Ta(CH3OH)(CH3O)4(NH) adsorbed on the N termination of epsilon-TaN(10-11) was studied in rev-vdW-DF2 (remark: some starts fell apart, so it may be short-lived), where its shortest bond from adsorbate Ta to surface Ta equals 3.04 angstrom, its nearest-neighbour O_ads–Ta_surf distance equals 2.13 angstrom, its nearest-neighbour N_ads–Ta_surf distance equals 2.07 angstrom, its longest intra-adsorbate Ta-O bond length equals 2.30 angstrom, its longest intra-adsorbate C-O bond length equals 1.44 angstrom and its d_Ta–N of the adsorbed species equals 2.01 angstrom.